DFT results

r2SCAN+rVV10 run on IInSeSn [P3m1] finished: DOS(EF) (with SOC) = 0.03 per eV per atom